DFT results

InGaAlVAs4 (Pm), +2.4% uniaxial strain along [100], other dimensions held by r2SCAN0 => net magnetization 0.25 μB/atom
ordered Ga0.5Al0.5N (R3m) by evGW0@r2SCAN => computed E_gap 4.51 eV
GaAuNiLa (R3m) by DFT-PBEsol => incompressibility 94 GPa
FeBa2H6 (Fm-3m) by DFT-PBEsol (remark: doubtful) => conduction-band effective mass 1.19 m_e